{"compound": "orthorhombic Ta2WMo2 intermetallic", "space_group": "Fmmm, No. 69", "system": "(010) surface plane, 9.1 Å thick", "method": "r2SCAN", "density of states N(E) averaged over approximately E_F ± 0.2 eV [states/eV per atom]": 0.723}
{"compound": "fcc nickel", "system": "(111) surface plane, 10.0 Å thick", "method": "WC", "density of states N(E) averaged over approximately E_F ± 0.2 eV [states/eV per atom]": 1.702, "spin polarization around the Fermi energy [%]": -80.02, "largest single-site spin moment (m_max) [μ_B]": 0.683}
{"compound": "orthorhombic hafnium titanium silicide HfTiSi4", "space_group": "Amm2, No. 38", "method": "PBEsol", "density of states N(E) averaged over approximately E_F ± 0.2 eV [states/eV per atom]": 0.240}
{"compound": "monoclinic Zn2Sn2Se3Te3", "space_group": "Cm, No. 8", "system": "2D sheet, thickness 1 layer", "method": "PBE+D3(BJ)", "density of states N(E) averaged over approximately E_F ± 0.2 eV [states/eV per atom]": 0.335}
{"compound": "HfFe6Ge6", "space_group": "P6/mmm", "system": "(10-11) surface, 11.3 Å film", "method": "PBEsol", "remark": "not the ground state", "density of states N(E) averaged over approximately E_F ± 0.2 eV [states/eV per atom]": 0.895, "spin polarization around the Fermi energy [%]": -29.16, "largest single-site spin moment (m_max) [μ_B]": 1.921}
{"compound": "monoclinic titanium tin selenide TiSnSe4", "space_group": "P2/m, No. 10", "system": "2D sheet, thickness 1 layer", "method": "PBE+D3(BJ)", "density of states N(E) averaged over approximately E_F ± 0.2 eV [states/eV per atom]": 0.209}
{"compound": "monteponite (cadmium oxide)", "system": "(001) surface plane, 14.1 Å thick", "method": "LDA", "density of states N(E) averaged over approximately E_F ± 0.2 eV [states/eV per atom]": 0.050}
{"compound": "rhombohedral tin germanide SnGe3", "space_group": "R3m, No. 160", "method": "PBE+D3", "density of states N(E) averaged over approximately E_F ± 0.2 eV [states/eV per atom]": 0.060}